First-principles data

With rVV10+SOC, we obtain for SrSn2Te3 (space group #164) a me* of 0.13 mₑ.